Computed values

Q: What does LAK on r2SCAN geometries give for a Zn atom (bonded to 5 O; to 4 O without the defect; 2.46 Å from the defect) at interstitial H (charge -1; as a hydroxyl; nearest metals Ga at 2.4 Å, Zn at 2.5 Å, Zn at 2.5 Å, In at 2.6 Å and In at 3.1 Å) in InGaZnO$_4$ in a low-density amorphous state at 5.24 g/cm³ (remark: such values missed their lab check; a learned potential made the glass; metals trap two of the electrons, and in HSE06 such forms are almost never as stable as charge +1; includes a lasting rearrangement of the glass)?
A: The C_Q(⁶⁷Zn) is 34.3 MHz.